Al3B2N6Y (P3m1)
functional: DFT (PBE)
density: 3.731 g/cm³
mean distance to the nearest neighbour: 1.769 Å
lattice constant a: 3.062 Å
lattice constant c: 15.10 Å
mean distance from the Y site to its 4 nearest neighbours: 2.147 Å

GeO8TiZr2 (Cm), -3.6% biaxial strain in the (010) plane, other dimensions held
functional: DFT (r2SCAN)
remark: doubtful
electron effective mass: 4.39 m_e

HgZn2SeTe2 (P3m1), -1.2% biaxial strain in the (0001) plane
functional: Stillinger-Weber (force field)
volume: 27.5 Å³/atom

HfSi5N8 (Pm)
functional: DFT (PBEsol)
volume: 11.4 Å³/atom